We ran r²SCAN+rVV10 on C₁₇H₁₂Br₂S₅ (P-1) and found that its centroid of the occupied Br 4p PDOS (E_VBM = 0) is -3.02 eV. We ran r²SCAN+rVV10 on KLi₂AcBi₂ (P-3m1) and found that its centroid of the occupied Bi 6s PDOS (E_VBM = 0) is -9.92 eV, its Bi 6p electron count per atom (filled states) is 4.3 and its centroid of the occupied Bi 6p PDOS (E_VBM = 0) is -1.38 eV. When Cs₂WI₂Cl₄ (I4/mmm) is calculated with r²SCAN+U+rVV10, the centroid of the occupied Cl 3p PDOS (E_VBM = 0) is -2.85 eV. We ran r²SCAN+rVV10 on Tl₂CdZnBr₆ (P1) and found that its centroid of the occupied Zn 3d PDOS (E_VBM = 0) is -5.95 eV, its Br 4p electron count per atom (filled states) is 5.5 and its centroid of the occupied Br 4p PDOS (E_VBM = 0) is -1.66 eV. We ran r²SCAN+rVV10 on Bi2Po2S (R-3m) and found that its centroid of the occupied S 3p PDOS (E_VBM = 0) is -2.78 eV. We ran r²SCAN+rVV10 on CrSbS₄ (C2/m) and found that its centroid of the occupied S 3p PDOS (E_VBM = 0) is -2.56 eV. We ran r²SCAN+rVV10 on Ba2MnAlS5 (Cmc21) and found that its centroid of the occupied S 3p PDOS (E_VBM = 0) is -2.59 eV. When CeI₂Br (P2₁/m) is calculated with r²SCAN+U, the centroid of the occupied Br 4p PDOS (E_VBM = 0) is -2.57 eV. When La2H2TeSe (P-3m1) is calculated with DFT-r2SCAN, the centroid of the occupied Te 5s PDOS (E_VBM = 0) is -9.62 eV, the Te 5p electron count per atom (filled states) is 4.5, the centroid of the occupied Te 5p PDOS (E_VBM = 0) is -1.17 eV, the Se 4p electron count per atom (filled states) is 4.6 and the centroid of the occupied Se 4p PDOS (E_VBM = 0) is -1.82 eV. When CsSnI₃ (Pnma) is calculated with r²SCAN+rVV10, the centroid of the occupied I 5p PDOS (E_VBM = 0) is -2.78 eV. We ran r²SCAN+rVV10 on BaPb₂Sn₃Se₆ (C2/m) and found that its centroid of the occupied Sn 5s PDOS (E_VBM = 0) is -5.74 eV, its Sn 5p electron count per atom (filled states) is 1.7, its Se 4p electron count per atom (filled states) is 4.7 and its centroid of the occupied Se 4p PDOS (E_VBM = 0) is -2.63 eV. When FrGaSeS (P-1) is calculated with r²SCAN+rVV10, the centroid of the occupied S 3p PDOS (E_VBM = 0) is -1.76 eV.